First-principles data

[SevenNet-l3i5 (machine-learned potential)] trigonal Mg₂ScPd₂ (P-3m1), zinc-for-magnesium substitution, site fraction 1/12: substitution energy = 0.1 eV
[PET-OMat-S (machine-learned potential)] Tl2Pb2Se3 (P-1), In substituting for Pb, 1 in 8: substitution energy = 0.4 eV